1. gas-phase reaction InF3 + CH3OH → In(CH3O)F2 + HF: ωB97X-D3(BJ) length of the first reactant's indium–fluorine bond undergoing reaction 1.92 angstrom, Mayer bond index for the In-F bond that reacts in the first reactant 0.91, Hirshfeld partial charge on the In atom of the first reactant 0.99 e, reacting H-O bond distance in reactant 2 0.96 angstrom, Mayer bond order (MBO) of the reactive H–O bond in the second reactant 0.98
2. WO2F2/t-WSi2(112) (Si-terminated): optB88-vdW//rev-vdW-DF2 (remark: the same calculation in rev-vdW-DF2 missed its lab check) E_ads (negative if bound) -3.05 eV, formation energy taking W(s), HF(g), H2O(g) and H2(g) as the reference states -4.21 eV
3. BaNb7O9 (P4/mmm), r2SCAN-optimized geometry: r2SCAN with spin–orbit coupling product of bulk resistivity and electron mean free path for current along a, with constant mean free path 20.4 ×10⁻¹⁶ Ω m², product of bulk resistivity and electron mean free path for current along c, with constant mean free path 86.1 ×10⁻¹⁶ Ω m², ratio λ/⟨σ⟩ of mean free path to direction-averaged conductivity (constant λ) 27.4 ×10⁻¹⁶ Ω m²
4. single Ru adatom on Mo(110) with Ni in a quarter of its top layer: RPBE (remark: not checked against measurements; the added element's arrangement is assumed) surface migration energy by the hopping mechanism, easiest direction 0.702 eV, exchange-mechanism migration barrier of the adatom at the surface 1.041 eV
5. HBr on unpassivated, bare W(110), coverage 0.88 per nm², reacted: split into Br (on W) and H (on W), 1 Br-H bond opened: vdW-DF2 (remark: the same calculation in r2SCAN+rVV10 missed its lab check; other products may be lower) E_ads for reactive adsorption from the gas phase (negative if exothermic) -2.38 eV
6. wurtzite AlN with Be on 16.7% of the cation sites and Si on 16.7% of the cation sites, stress-free, one quasi-random Al32Be8Si8N48 cell: r2SCAN (remark: the same calculation in HSE06 missed its lab check) calculated band gap Eg (counting any defect levels) 4.42 eV
7. the gas-phase dissociative ionization e⁻ + TaF5(thf) → TaF4(thf)⁺ + F + 2 e⁻, thf: tetrahydrofuran: PBE0-D3(BJ)//ωB97X-D3(BJ) (remark: not checked against measurements) 0 K thermochemical threshold energy 12.16 eV
8. ordered Hf0.5Zr0.5O2 (Pc), (V_{O} + V_{O}) complex, polar orthorhombic phase, Hf and Zr in alternate (001) planes, charge +1, spin 1/2, on the O site with 1 Hf and 2 Zr at a mean 2.11 Å and the O site with 2 Hf and 2 Zr at a mean 2.19 Å, about C1 symmetry, nucleus: O with 2 Zr at 2.11 to 2.24 Å and 2 Hf at 2.20 to 2.24 Å, 4.54 Å from the atom with the most spin: PBEsol on HSE06 geometries ¹⁷O Fermi contact term -6.83 MHz, ¹⁷O dipolar hyperfine coupling T (A∥ = a_iso + 2T) -3.65 MHz, ¹⁷O CQ -0.69 MHz, local spin population from Voronoi analysis 0.054 electrons
9. reaction Ir(Me-amd)(CO)2* + H* → Ir(CO)2* + HMe-amd* on Ir(111), HMe-amd: N,N'-dimethylacetamidine, Me-amd: N,N'-dimethylacetamidinate: rev-vdW-DF2 (remark: DFT didn't follow the whole path) Ir-N bond length in the transition state (breaking bond) 2.15 angstrom, forming N-H bond distance at the TS 2.60 angstrom, magnitude of the TS imaginary frequency with the slab atoms held fixed 119 1/cm, net Bader charge of the adsorbate at the transition state -0.10 e, zero-point energy correction to the forward activation energy 0.04 eV
10. asymmetric grain boundary in FeB-type TiSi with boundary planes (-1 -1 0) and (1 4 -3) and a misorientation angle of 93°: r2SCAN (remark: not checked against measurements; a lower structure may exist) grain boundary energy per unit area 1.53 J m-2
11. reaction BCl2(OH)(g) + e⁻ → BCl2⁻(g) + OH(g): B2GP-PLYP-D3(BJ)//ωB97X-D3(BJ) (remark: not checked against measurements) 0 K thermochemical threshold energy 5.01 eV
12. monolayer Ga2Se3 in the α-In2Se3 structure, at -1% biaxial strain, in a form that is polar, but stacked as AbBaC, on the polar form's lattice: r2SCAN+rVV10 (remark: not checked against measurements) total-energy difference E − E(polar) 10.36 meV per 5-atom cell
13. aniline adsorbed on Si(110), with one H on each top Si atom, adsorbed as the whole molecule, 0.80 per square nanometre: RPBE-D3//r2SCAN+rVV10 (remark: not checked against measurements) adsorption energy E_ads (negative = exothermic) -0.46 eV
14. 1H-MoS2 monolayer, free-standing, with one top-side S point vacancy and one Sn atom: rev-vdW-DF2 on r2SCAN+rVV10 geometries (remark: the same calculation in r2SCAN+rVV10 missed its lab check) maximum binding energy over all sites, relative to the free atom (positive = bound) 3.33 eV, penetration transition-state energy vs. free atom 3.81 eV, energy at the global minimum site vs. adatom on the pristine sheet -2.12 eV, energy relative to an adatom on the pristine sheet at the transition state for passing through 5.02 eV
15. bare ruthenium(0001), reaction HfI4 → HfI4* (between the inhibitors) at a full inhibitor layer of butanal (bound by butanal → C4H7O* + ½ H2; 3.8 per nm²), 1.57 nm² of surface per supercell: r2SCAN+rVV10 (remark: not checked against measurements; the inhibitors move aside, over an unknown barrier; the top may be a constrained point on the way into the layer) ΔETS (vs. separated reactants) -0.32 eV, activation barrier from the adsorbed state 0.31 eV
16. prereactive complex in the gas-phase abstraction reaction of H atoms with YCl3 forming YCl2 and HCl, spin multiplicity 2: ωB97X-D3(BJ) r(Y–Cl) of the scissile bond 2.50 angstrom, yttrium-chlorine bond order from Mayer analysis for the bond that the reaction breaks 0.83, r_H–Cl (bond formed during the reaction) 2.03 angstrom, Mayer bond order of the H–Cl bond formed in the reaction 0.23
17. gaseous MoMe2⁻, sextet, anion of: dimethylmolybdenum: ωB97X-D3(BJ) (remark: a ground state's spin is unsure) zero-point energy EZP 1.782 eV
18. aqueous cleavage of the Ga-O bond of [Ga(OH)3-OSi(OH)3]⁻ (a cluster model of a silicate of Ga) by HF with H3O⁺, route starting with metal binding of the new group, in 1 M pre-associated etchant with 3 extra explicit solvent waters: ωB97M-V/SMD//B3LYP-D4 (remark: this method missed its lab check; the change with temperature is unreliable; the metal has fewer neighbors than in many solids, so may react far more easily than its film; the metal may hold too few waters; ωB97M-V's barriers on metals are below measured ones; forms with a further bridge, which can be much lower, were left out) effective activation Gibbs energy at 80 °C (maximum rise above the lowest preceding minimum, reactants included) 28.1 kJ mol⁻¹, lg(k/s⁻¹) per bond from Eyring theory at 80 °C and c(preassociated etchant) = 1 mol/L 8.7
19. Al_4 on single-layer WS2, unreacted with the surface: HSE06+D3(BJ)//r2SCAN+rVV10 (remark: the same calculation in r2SCAN+rVV10 missed its lab check) energy of the heaped or upright form less the flat-lying form 0.73 eV
20. second transition state in the aqueous oxidation of the Si-Si bond of Si(OH)2-Si on an edge of a ten-atom cage cut from silicon and capped with H, as on a (100) face (a cluster model of silicon) by HO2⁻, 3 further explicit waters, etchant at 1 mol/L, multistep oxidation; at this point: Si-O forms, Si-Si breaks, O-O breaks and H transfer: B3LYP-D4/C-PCM length of the Si–Si bond to the leaving group 2.569 angstrom, magnitude of the unstable-mode frequency 258 1/cm
21. clean NiAl(110) slab, C atom (in C4F4; bonded to F and C, and to Ni and Al of the surface) of reacted hexafluorobutadiene (split into 2 × F (on Al) and C4F4 (on Al and Ni)), adsorbate coverage of 1.08 per nm²: r2SCAN ΔSCF on r2SCAN+rVV10 geometries (remark: its lab check passed, but had no case like this; other products may be lower) BE(C 1s) relative to the Fermi edge with single-line experimental calibration 285.53 eV
22. fluorinated monoclinic HfO2(-111), with 18.3 F per nm², ligand transfer F* + AlCl(CH3)2 → CH3* + AlFCl(CH3), which hands CH3 to a top Hf atom (originally bonded to 5 F and 3 O; already with 1 CH3 in place of as many F), 1.31 nm² cell: transition-state theory on HSE06-D3(BJ)//r2SCAN+rVV10 (remark: r2SCAN+rVV10 missed its lab check on barriers; a higher saddle may lie on the way; a lower path may exist; a surface atom is also pulled from its site; the barrier may be largely the molecule's release from another site; the products lie above the transition state; the starting surface has a lower form; the surface is metastable, as it has a lower form) log10(rate/s⁻¹) per free site, from the gas at 1 Torr and 350 °C 0.8, log10 of the rate constant (s⁻¹) from the adsorbed state at 150 °C -3.8, log10 of the rate constant (s⁻¹) from the adsorbed state at 250 °C -0.7, log10 of the rate constant (s⁻¹) from the adsorbed state at 350 °C 1.4
23. amorphous SiO2 with 4.1 OH/nm², reaction O-H* + Ru(EtCp)2 → O-Ru(EtCp)* + EtCpH (Ru(EtCp)2 = bis(ethylcyclopentadienyl)ruthenium) at a full inhibitor layer of benzotriazole (bound by benzotriazole + OH* → C6H4N3* + H2O; 2.1 per nm²), 1.45 nm² of surface per supercell: r2SCAN+rVV10 (remark: not checked against measurements; an unconfirmed saddle; one patch of a glass that a learned potential made; the slab has a lower form) ΔETS (vs. separated reactants) 1.44 eV, activation barrier from the adsorbed state 2.49 eV
24. InGaZnO4 with an amorphous structure, Ga atom (bonded to 4 O; 3.90 Å from the defect) at an O vacancy holding one H (charge +1; as H on metal; the missing O was bonded to 1 In and 2 Zn; nearest metals Zn at 2.0 Å, In at 2.1 Å, Zn at 2.3 Å, Ga at 2.8 Å and Ga at 3.0 Å): r2SCAN (remark: not checked against measurements; a learned potential made the glass; without the cell's charged background, about 0.2 eV higher per unit of positive charge; with the core hole its sign may differ) initial-state Ga 1s core-level shift (CLS) from the mean Ga binding energy in the defect-free film 0.50 eV, Ga 1s binding energy shift in the initial-state approximation, relative to the same atom without the defect 0.11 eV
25. monoclinic ZrO2 (P2_1/c), diffusion of interstitial Ru, path: the lowest for long-range travel along one line, charge +4: HSE06 (remark: a rival form or path lies close; the supercell may bias an open shell's anisotropy; not checked against measurements) lowest principal component of the activation elastic dipole tensor, transition state minus the orientation average of the ground state (positive if the crystal expands) 1.4 eV, middle eigenvalue of ΔP = P_saddle − ⟨P_ground state⟩, with ⟨ ⟩ the average over orientations (positive for lattice expansion) 12.8 eV, highest principal value of the activation elastic dipole tensor (saddle point minus orientation-averaged ground state, positive for expansion) 17.3 eV
26. a-HfO2/a-SiO2 capacitor with TiN(001) top and bottom electrodes and an extra 1.7 O atoms per nm², added O atom (bonded to 4 Ti at 1.89 to 1.91 Å; 3.2 Å into the electrode from the electrode's outer plane against the amorphous HfO2) at interstitial O (3.2 Å into the electrode from the electrode's outer plane against the amorphous HfO2) in a stack: r2SCAN ΔSCF (remark: atoms' shifts narrowly missed their lab check; one small model of the interface) O 1s XPS peak position in binding energy (EF = 0, calibrated to one measured peak) 530.55 eV
27. Cu (Fm-3m), in shear on (110) along [001], other stresses relaxed: PBEsol (remark: not checked against measurements; in r2SCAN an instability sets in before the peak) shear strain (engineering) at peak stress 28 %
28. aqueous cleavage of the Si-O bond of Si(C2H5)(OH)2-OSiH3 (a cluster model of a low-k film or a silane's monolayer) by HF2⁻, 3 added explicit waters, c(etchant) = 1 mol/L, along the associative path: PBE0-D3(BJ)/SMD//B3LYP-D4 (remark: this method missed its lab check; the change with temperature is unreliable; a lower path may exist) log₁₀(k_TST/s⁻¹) per bond (80 °C, [etchant] = 1 M) 1.1
29. electron-induced loss of a singly charged chlorine cation from gas-phase AsCl2(NCO) leaving neutral AsCl(NCO) and 2 free electrons: r2SCAN-D4//ωB97X-D3(BJ) (remark: not checked against measurements) 0 K thermochemical threshold energy 16.21 eV
30. TiI4 + SiH4 → Ti(SiH3)I3 + HI (silylation, gas phase): CCSD(T)//ωB97X-D3(BJ) (remark: not checked against measurements; its basis overbinds saddles with such heavy atoms, so the barrier is probably too low) activation enthalpy ΔH‡ at 298 K for the singlet pathway from isolated reactants 195.9 kJ mol⁻¹
31. the reaction SiI3OC(CH3)(CHC(CH3)(O))* → SiI2OC(CH3)(CHC(CH3)(O))* + I* on Si-terminated MnP-type RhSi(011) (axes b < a < c): rev-vdW-DF2 (remark: not checked against measurements; a lower, chelated state may have been missed) ΔE of reaction with adsorbates at infinite separation -1.76 eV
32. Ge–Ge bond scission by HF2⁻ in water for the germanium model cluster GeH(GeH3)2–GeH3, 3 more waters included explicitly, 1 mol dm⁻³ etchant, proceeds directly with no adduct: LC-ωPBE-D3(BJ)/SMD//B3LYP-D4 (remark: this method missed its lab check) ΔG(separated reactants → reactant complex) at 25 °C 26.2 kJ mol⁻¹, Gibbs energy of the transition state relative to the separated reactants (Ge-F forms, Ge-Ge breaks and H transfer, 25 °C) 177.5 kJ/mol, G_rel of the product complex (25 °C, reference: infinitely separated reactants) 50.8 kJ mol⁻¹